DFT results

gaseous WSF4 in the saturated vapor over solid WSF4, chain structure, space group Pca21, 8 formula units per primitive cell by rev-vdW-DF2 (remark: this method missed its lab check on differences between like compounds; melting and decomposition are ignored; this functional's sublimation energies depend on the pseudopotentials) => mole fraction in the saturated vapor at a total pressure of 1 Torr 1
F-substituted Si(100)-(2×1):OH,H (1.7 F/nm² replacing OH, originally one OH and one H per dimer with every OH on the same side of the row), recoil ejection of F from the surface, primary knock-on atom F, 0.66 Å deeper than the outermost atom, 1 F–Si bond to the slab, directed along the normal toward vacuum, 1.18 nm² cell, 0 K by r2SCAN molecular dynamics (remark: this method missed its lab check on differences between elements' cohesive energies; from the kinematics of one elastic head-on hit from behind, so not a sputtering threshold) => lowest helium-ion bombardment energy capable of producing the threshold recoil 11.7 eV, lowest neon-ion bombardment energy capable of producing the threshold recoil 6.73 eV, lowest argon-ion bombardment energy capable of producing the threshold recoil 7.69 eV, lowest krypton-ion bombardment energy capable of producing the threshold recoil 11.2 eV, lowest xenon-ion bombardment energy capable of producing the threshold recoil 15.2 eV, electron beam energy at the knock-on threshold 55.2 keV
wurtzite Ga₀.₇₅Sc₀.₂₅N with 12.5% Lu on the cation sublattice, stress-free, single Ga₃₀Sc₁₂Lu₆N₄₈ special quasirandom structure, collective polarization reversal through the hexagonal-BN-like intermediate by r2SCAN (remark: the same calculation in r2SCAN+rVV10 missed its lab check; real films switch at far lower fields) => theoretical intrinsic coercivity from the steepest slope of the polarization-reversal path, forward 17.8 MV/cm, ideal coercive field from the steepest point of the switching energy profile, backward 17.8 MV/cm
beta-Si₃N₄, interstitial Pt atom, charge +1, spin 1/2, about Ci symmetry, nucleus: Si with 4 N at 1.73 to 1.78 Å, 3.45 Å from the atom with the most spin, mean of 4 alike by r2SCAN on HSE06 geometries => local spin population from Voronoi analysis 0.003 electrons
single gas-phase pair of neutral Kr and Ba atoms, μ < 0 if Ba is δ−, lowest-energy electronic solution found by scalar-relativistic r2SCAN => μ at 2.4 Å separation -1.08 D, μ at 2.6 Å separation -1.65 D, μ at 2.8 Å separation -2.08 D, μ at 3 Å separation -2.33 D, μ at 3.25 Å separation -2.39 D, μ at 3.5 Å separation -2.21 D
wurtzite GaN co-doped with Ca (25% of cation sites) and Ge (25% of cation sites), stress-free, Ga₂₄Ca₁₂Ge₁₂N₄₈ SQS supercell, one configuration by LDA (remark: not checked against measurements) => square of the thickness-mode electromechanical coupling factor kt 4.9 %
As1 Ga1 in No. 216, ordered alloy with Al on 1 of 4 Ga sites, electrically neutral P4̄3m cell of Ga₃AlAs₄, shear loading along [112̄] on (111), fully relaxed apart from the imposed shear by RPBE => τ_true(γ = 21%) 4.65 GPa, τ_true(γ = 24.5%) 5.02 GPa, τ_true(γ = 28%) 5.23 GPa, τ_true(γ = 31.5%) 5.33 GPa, τ_true(γ = 35%) 5.29 GPa, τ_true(γ = 38.5%) 5.17 GPa
substitutional Ru on the Ti site in amorphous Ti₃₈B₂₅N₃₇, avg. over sites by PBEsol on r2SCAN geometries (remark: not checked against measurements; a learned potential made the glass; the electronic state varies in some hops; some hops differ from the host atom's; sites were chosen for an easy hop of the host's atom) => vacancy-hop activation energy relative to Ti self-diffusion (migration barrier difference minus binding energy) 0.76 eV
monolayer In₂S₃ in the α-In₂Se₃ structure, at +1% biaxial strain, in a form with sixfold metals and the middle anion moved towards a lower metal, on the polar form's lattice by PBEsol (remark: not checked against measurements) => energy relative to the polar phase 0.86 meV per 5-atom cell
Mo (110), bare, 1,3-diisopropylimidazol-2-ylidene adsorbed, supercell area of 1.12 nm² by RPBE//r2SCAN+rVV10 (remark: not checked against measurements) => molecular adsorption energy (negative if bound) -1.11 eV
gas-phase dissociative ionization e⁻ + chd → C6H7⁺ (SMILES [CH]1C=CC=CC1) + H + 2 e⁻, parent molecule: 1,3-cyclohexadiene by CCSD(T)//ωB97X-D3(BJ) => thermodynamic energy threshold E_thr at 0 K 10.01 eV
H atom transfer from adsorbed CHOH to the Al-terminated Al₃Ti(110) surface, leaving HCO* by rev-vdW-DF2 (remark: this method missed its lab check) => activation energy (Ea) relative to the adsorbed reactant state 0.51 eV
AlMe2Cl adsorbed on hydroxylated MgO(111), with 13.1 bridging OH per nm², coverage 1.09 × 10¹⁴ cm⁻², molecular state by RPBE-D3//r2SCAN+rVV10 (remark: not checked against measurements) => E_ads (vs. ½ [AlMe2Cl]2) -1.51 eV
wurtzite AlN co-doped with Zn (4.17% of cation sites) and Ta (2.08% of cation sites), stress-free, Al₄₅Zn₂TaN₄₈ SQS supercell, one configuration by LDA (remark: not checked against measurements) => a-axis lattice parameter 3.102 Å, cell length c 4.960 Å
P42/nmc-phase HfO₂ whose cation sites are 6.25% Nd and whose O sites are 1.56% vacant, the vacancies compensating the dopant, Hf₃₀Nd₂O₆₃ SQS supercell, one configuration, matched to the polar phase's (111) plane at 0% biaxial strain, own lowest-energy orientation by r2SCAN+rVV10 (remark: not checked against measurements; the tetragonal cell is distorted, and is tetragonal only on average) => pseudocubic lattice parameter, shortest axis 5.101 Å, median of the three pseudocubic lattice parameters 5.107 Å, pseudocubic long-axis length 5.158 Å
Ga1 N1, Hf dopant on a Ga site, net charge +1 e by HSE06 (remark: from a small supercell, whose images affect the defect strongly) => on-site force constant of Hf along the softest direction 27.5 eV/Å², Hf self-force constant in the principal direction of intermediate stiffness 32.3 eV/Å², largest eigenvalue of the on-site force-constant matrix of Hf 32.3 eV/Å²
B3-type AlN with Dy at 16.7% cation-site occupancy, stress-free, Al₄₀Dy₈N₄₈ SQS supercell, one configuration by r2SCAN+rVV10 (remark: not checked against measurements) => relative energy (wurtzite phase = 0) 76.7 meV per formula unit
gas-phase reaction e + InH → H⁺ + In + 2e by ωB97M-V//ωB97X-D3(BJ) (remark: not checked against measurements) => thermodynamic energy threshold E_thr at 0 K 15.93 eV
Ru (0001), bare, HfCl4 adsorbed on a full inhibitor layer of benzotriazole (bound by benzotriazole → C6H5N3*; 1.9 per nm²), less one molecule per cell,, supercell area of 1.57 nm² by r2SCAN+rVV10 (remark: not checked against measurements) => molecular adsorption energy (negative if bound) -3.10 eV
N2 O1 Si2 in No. 36, interstitial P atom by r2SCAN (remark: the spin is unsure; a lower state may be missing) => number of unpaired electrons per defect of charge +3 0.0, number of unpaired electrons per defect of charge +2 1, number of unpaired electrons per defect of charge +1 0.0, number of unpaired electrons per defect of charge 0 1, number of unpaired electrons per defect of charge -1 0.0, number of unpaired electrons per defect of charge -3 0.0
bare W(110), reaction ZrCp(NMe2)3 → C11H22N3Zr* + H* (by C-H scission; ZrCp(NMe2)3 = (cyclopentadienyl)tris(dimethylamido)zirconium) at a full inhibitor layer of aniline (bound by aniline → C6H6N* + ½ H2; 2.0 per nm²), 1.48 nm² cell by r2SCAN+rVV10 => Bader charge of the reacting W atom at the transition state 0.23 e, Bader charge of the reacting C atom at the transition state -0.33 e, Bader charge of the reacting H atom at the transition state -0.10 e
aqueous-phase oxidation, with HO₂⁻ as the oxidant, of the silicon–germanium bond in the Si(OSiH₃)₃-GeH₃ cluster used to model SiGe under its native oxide, with 3 extra water molecules treated explicitly, 1 mol L⁻¹ etchant, oxidation via a multistep mechanism by ωB97M-V/SMD//B3LYP-D4 (remark: this method missed its lab check; no saddle was found, so a constrained structure stands in for it) => G(TS1) − G(separated reactants) for Si–O formation at 25 °C 33.9 kJ/mol
OH-terminated anatase TiO₂(001) with 4.7 terminal OH groups per nm², reaction O-H* + AlMe3 → O-AlMe2* + CH4 (first ligand exchange), surface supercell of 1.28 nm² by r2SCAN+rVV10 (remark: not checked against measurements; includes a rearrangement after desorption; other bonds change too) => energy required to desorb the gaseous product -0.15 eV
single gas-phase pair of neutral Y and Cd atoms, lowest-energy state found, zero impact parameter, as a function of c.m. collision energy by scalar-relativistic PBE0 (remark: not checked against measurements) => distance of closest approach r0 at E = 1 eV 2.429 Å, distance of closest approach r0 at E = 3 eV 2.150 Å, distance of closest approach r0 at E = 10 eV 1.810 Å, distance of closest approach r0 at E = 30 eV 1.498 Å, distance of closest approach r0 at E = 100 eV 1.180 Å, distance of closest approach r0 at E = 300 eV 0.927 Å